Within HSE06, VZrTi2Ge2 (space group P-4m2) is found to have a softest optical mode frequency at q = 0 (negative if unstable) of 115.1 cm-1.